With DFT (r2SCAN), we obtain for a (010) slab of Ni₃Pd₁₁Sb₂ in Pmmn a WF of 4.8 eV.